First-principles data

- bare (111)-oriented iridium surface, F atom (bonded to S; F-S 1.67 Å; one of 2 alike) of intact adsorbed SF4, adsorbate coverage of 0.98 per nm²: r²SCAN ΔSCF on r²SCAN+rVV10 geometries (remark: not checked against measurements; at best metastable, as a reacted form is lower) ΔE$_{B}$(F 1s) + Φ(adsorbate-free surface), relative to gaseous SF$_{4}$ F bonded to S at 1.66 Å -2.48 eV, initial-state part of the F 1s shift (relative to F bonded to S in gaseous SF4, F-S 1.66 Å, after adding the adsorbate-free surface's work function) 0.53 eV, final-state (screening) part of the F 1s shift (relative to F bonded to S in gaseous SF4, F-S 1.66 Å, after adding the adsorbate-free surface's work function) -3.01 eV
- (-111) face of monoclinic-phase HfO$_{2}$ hydroxylated to 2.3 terminal and 2.3 bridging OH nm⁻² with 2.3 coadsorbed H$_{2}$O nm⁻², F atom (bonded to 2 Hf of the surface) of reacted F2 (split into 2 × F (on Hf)), adsorbate coverage of 0.76 per nm²: r²SCAN ΔSCF on r²SCAN+rVV10 geometries (remark: not checked against measurements; other products may be lower) F 1s core-level shift (CLS) from F bonded to F in the free F$_{2}$ molecule -7.50 eV, F 1s initial-state shift vs F bound to F in gaseous F$_{2}$ -4.46 eV, core-hole relaxation part of ΔE$_{B}$(F 1s) w.r.t. F bound to a neighbouring F in gas-phase F$_{2}$ -3.04 eV
- bare (110)-oriented tantalum surface, F atom (bonded to 3 Ta of the surface; one of 3 alike) of reacted ClF3 (split into Cl (on Ta) and 3 × F (on Ta)), adsorbate coverage of 0.81 per nm²: PBEsol ΔSCF on r²SCAN+rVV10 geometries (remark: not checked against measurements; other products may be lower) ΔE$_{B}$(F 1s) + Φ(adsorbate-free surface), relative to the average over 3 F bonded to Cl in gaseous ClF$_{3}$ -2.77 eV
- TiN(111), with a full layer of NH in the places of the next N, F atom (bonded to C; one of 6 alike) of intact adsorbed hexafluoroacetylacetone (enol), coverage 1.08 per nm²: PBEsol ΔSCF on r²SCAN+rVV10 geometries (remark: not checked against measurements; an idealized termination; a bond of the surface opens) core-level F 1s binding-energy shift (relative to F bonded to C in gaseous Hhfac, a mean over 6 such atoms, after adding the adsorbate-free surface's work function) -3.85 eV
- clean (001)-oriented C54 TiSi$_{2}$ surface, F atom (in F4Ta; bonded to Ta; one of 2 alike) of reacted TaF5 (split into F4Ta (on Si and Ti) and F (on Ti)), adsorbate coverage of 0.64 per nm²: r²SCAN ΔSCF on r²SCAN+rVV10 geometries (remark: not checked against measurements; the thin slab distorts; the surface is metastable, as it has a lower form; other products may be lower) ΔE$_{B}$(F 1s) + Φ(adsorbate-free surface), relative to the average over 5 F bonded to Ta in gaseous TaF$_{5}$ -4.77 eV, initial-state part of the F 1s shift (relative to F bonded to Ta in gaseous TaF5, a mean over 5 such atoms, after adding the adsorbate-free surface's work function) -2.03 eV, final-state (screening) part of the F 1s shift (relative to F bonded to Ta in gaseous TaF5, a mean over 5 such atoms, after adding the adsorbate-free surface's work function) -2.74 eV
- amorphous SiO$_{2}$ (OSiMe3: 2.1 nm⁻², OH: 2.1 nm⁻²), F atom (bonded to Mo; one of 6 alike) of intact adsorbed MoF6, adsorbate coverage of 0.69 per nm²: r²SCAN ΔSCF on r²SCAN+rVV10 geometries (remark: not checked against measurements; one small patch, and a learned potential made the glass; the surface is metastable, as it has a lower form; at best metastable, as a reacted form is lower; less sure, as electrons probably drifted into a level that the hole pulls down) ΔBE(F 1s) vs. F bonded to Mo in MoF$_{6}$(g) -2.25 eV, screening contribution to the F 1s binding energy shift with respect to F bound to Mo in gaseous MoF$_{6}$ -1.14 eV
- bare h-La$_{2}$O$_{3}$(0001), F atom (in F4S; bonded to S; F-S 1.58 Å) of reacted SF6 (split into F4S (on La) and 2 × F (on La)), adsorbate coverage of 0.83 per nm²: HSE06 ΔSCF on r²SCAN+rVV10 geometries (remark: not checked against measurements; other products may be lower; a little less sure, as it converged slowly) ΔBE(F 1s) vs. F bonded to S in SF$_{6}$(g) -2.02 eV
- clean anatase TiO$_{2}$(101), F atom (bonded to N; one of 3 alike) of intact adsorbed NF3, adsorbate coverage of 0.86 per nm²: PBEsol ΔSCF on r²SCAN+rVV10 geometries (remark: not checked against measurements; at best metastable, as a reacted form is lower; less sure, as electrons probably drifted into a level that the hole pulls down) ΔBE(F 1s) vs. F bonded to N in NF$_{3}$(g) -0.93 eV